First-principles data

## reduced-density amorphous InGaZnO₄ (ρ = 4.75 g cm⁻³), O atom (bonded to 3 In; 3.27 Å from the defect) at an O vacancy holding two H (charge 0; as two H on metals; the missing O was bonded to 2 In and 1 Zn; nearest metals In at 2.1 Å, In at 2.5 Å, Zn at 2.5 Å, Zn at 2.6 Å and Zn at 3.7 Å)
r2SCAN results
remark: not checked against measurements; a learned potential made the glass; with the core hole its sign may differ
initial-state O 1s binding-energy shift (relative to its element's mean in the defect-free film): -0.17 eV
initial-state O 1s binding-energy shift (relative to the same atom without the defect): -0.40 eV